Compound, System, Functional, Remark, Result
"aqueous oxidation of the Ge-Si bond of GeH2-Si on an edge of a ten-atom cage cut from silicon and capped with H, as on a (100) face, with Si elsewhere (a cluster model of SiGe) by peracetic acid", "microsolvated by 3 additional H2O, c(etchant) = 1 mol/L, oxidation in multiple steps", ωB97M-V/SMD//B3LYP-D4, this method missed its lab check, "Gibbs energy of the reactant complex relative to the separated reactants (25 °C) 23.1 kJ/mol; Gibbs energy of the first transition state relative to the separated reactants (Si-O forms, 25 °C) 101.9 kJ/mol; Gibbs energy of the intermediate relative to the separated reactants (with the bond whole, 25 °C) 99.3 kJ/mol; Gibbs energy of the second transition state relative to the separated reactants (Ge-O forms, Ge-Si breaks, O-O breaks and H transfer, 25 °C) 111.3 kJ/mol; Gibbs energy of the product complex relative to the separated reactants (25 °C) -377.6 kJ/mol"
the aqueous cleavage of the Mo-O bond of MoO2(OH)-OMoO2OH (a cluster model of MoO3) by F⁻, "6 further explicit waters, etchant at 1 mol/L, a path on which the metal first binds the new group", ωB97M-V/SMD//B3LYP-D4, "this method missed its lab check; includes the metal's uptake of water; the metal may hold too few waters; forms with a further bridge, which can be much lower, were left out", "Gibbs energy of the reactant complex relative to the separated reactants (25 °C) -38.2 kJ/mol; Gibbs energy of the first transition state relative to the separated reactants (Mo-F forms and H transfer, 25 °C) -17.5 kJ/mol; Gibbs energy of the intermediate relative to the separated reactants (with the bond whole and a new group other than water on the metal, 25 °C) -63.7 kJ/mol; Gibbs energy of the product complex relative to the separated reactants (25 °C) -37.5 kJ/mol"
OH⁻-induced Ge–Ge cleavage of Ge(GeH3)(OH)2-GeH3 in water (cluster model for Ge), "cluster-continuum, 1 added explicit waters, etchant at 1 M, addition–elimination via an adduct", ωB97M-V/SMD//B3LYP-D4, "this method missed its lab check; with so few waters the separated reactants lie too high, so the etchant seems too reactive", "Gibbs energy of the reactant complex relative to the separated reactants (25 °C) -7.7 kJ/mol; Gibbs energy of the first transition state relative to the separated reactants (Ge-O forms and H transfer, 25 °C) 17.2 kJ/mol; Gibbs energy of the first intermediate relative to the separated reactants (adduct, 25 °C) 6.7 kJ/mol; Gibbs energy of the second transition state relative to the separated reactants (Ge-Ge breaks, 25 °C) 25.4 kJ/mol; Gibbs energy of the second intermediate relative to the separated reactants (with the bond broken and a new group on the center, 25 °C) 18.3 kJ/mol; Gibbs energy of the third transition state relative to the separated reactants (H transfer, 25 °C) 49.5 kJ/mol"
"aqueous SiH2(GeH3)-GeH3 + F⁻ reaction (Si–Ge cleavage, SiGe cluster model)", "associative pathway, 2 additional explicit waters, etchant concentration 1 mol/L", PBE0-D3(BJ)/SMD//B3LYP-D4, this method missed its lab check, "Gibbs energy of the reactant complex relative to the separated reactants (25 °C) 34.3 kJ/mol; Gibbs energy of the first transition state relative to the separated reactants (Si-F forms, 25 °C) 58.9 kJ/mol; Gibbs energy of the first intermediate relative to the separated reactants (adduct, 25 °C) 33.8 kJ/mol; Gibbs energy of the second intermediate relative to the separated reactants (with the bond broken and a new group on the center, 25 °C) 68.4 kJ/mol; Gibbs energy of the third intermediate relative to the separated reactants (with the bond broken and a new group on the center, 25 °C) 67.1 kJ/mol; Gibbs energy of the fourth transition state relative to the separated reactants (H transfer, 25 °C) 73.1 kJ/mol"
combined attack of HF and H3O⁺ in water that cleaves the W–N bond of the oxidized tungsten nitride surface model WO2(OH)-NHWO2OH, "3 more waters included explicitly, 1 mol dm⁻³ etchant with its components already associated, metal first takes up the new ligand", r²SCAN-D4/SMD//B3LYP-D4, "this method missed its lab check; includes the metal's uptake of water; the metal may hold too few waters; forms with a further bridge, which can be much lower, were left out", "Gibbs energy of the reactant complex relative to the separated reactants (25 °C) -32.1 kJ/mol; Gibbs energy of the first transition state relative to the separated reactants (W-F forms and H transfer, 25 °C) -31.1 kJ/mol; Gibbs energy of the intermediate relative to the separated reactants (with the bond whole and a new group other than water on the metal, 25 °C) -66.8 kJ/mol; Gibbs energy of the second transition state relative to the separated reactants (W-N breaks, 25 °C) -44.1 kJ/mol; Gibbs energy of the product complex relative to the separated reactants (25 °C) -137.2 kJ/mol"
OH⁻-induced splitting of the B–O bond in the borosilicate glass model B(OH)2-OSi(OH)3 under aqueous conditions, "cluster-continuum, 1 added explicit waters, etchant at 1 M, addition–elimination via an adduct", LC-ωPBE-D3(BJ)/SMD//B3LYP-D4, "this method missed its lab check; with so few waters the separated reactants lie too high, so the etchant seems too reactive", "Gibbs energy of the reactant complex relative to the separated reactants (25 °C) -40.3 kJ/mol; Gibbs energy of the first transition state relative to the separated reactants (B-O forms and 2 H transfers, 25 °C) -10.5 kJ/mol; Gibbs energy of the intermediate relative to the separated reactants (adduct, 25 °C) -51.8 kJ/mol; Gibbs energy of the second transition state relative to the separated reactants (B-O breaks, 25 °C) 2.1 kJ/mol; Gibbs energy of the product complex relative to the separated reactants (25 °C) -48.0 kJ/mol"
cleavage of the Zr-O bond in Zr(OSiH3)2(OH)-OSiH3 (a model cluster for Zr silicate) by aqueous HCl, "3 more waters included explicitly, 1 mol dm⁻³ etchant with its components already associated, metal first takes up the new ligand", ωB97M-V/SMD//B3LYP-D4, "this method missed its lab check; includes the metal's uptake of water; the metal may hold too few waters; forms with a further bridge, which can be much lower, were left out", "Gibbs energy of the reactant complex relative to the separated reactants (25 °C) -72.0 kJ/mol; Gibbs energy of the first transition state relative to the separated reactants (Zr-Cl forms, 25 °C) -35.9 kJ/mol; Gibbs energy of the first intermediate relative to the separated reactants (with the bond whole and a new group other than water on the metal, 25 °C) -71.5 kJ/mol; Gibbs energy of the second transition state relative to the separated reactants (3 H transfers, 25 °C) -20.6 kJ/mol; Gibbs energy of the second intermediate relative to the separated reactants (with the bond whole and a new group other than water on the metal, 25 °C) -39.9 kJ/mol; Gibbs energy of the third transition state relative to the separated reactants (Zr-O breaks, 25 °C) -19.4 kJ/mol"
aqueous cleavage of the Si-Si bond of SiF3-SiH2BH3⁻ (a cluster model of boron-doped silicon) by water, "3 additional explicit water molecules, pure water, associative mechanism", PBE0-D3(BJ)/SMD//B3LYP-D4, this method missed its lab check, "Gibbs energy of the reactant complex relative to the separated reactants (25 °C) 21.7 kJ/mol; Gibbs energy of the first transition state relative to the separated reactants (Si-O forms and 2 H transfers, 25 °C) 57.7 kJ/mol; Gibbs energy of the intermediate relative to the separated reactants (adduct, 25 °C) 40.2 kJ/mol; Gibbs energy of the second transition state relative to the separated reactants (Si-Si breaks and H transfer, 25 °C) 136.2 kJ/mol; Gibbs energy of the product complex relative to the separated reactants (25 °C) -62.5 kJ/mol"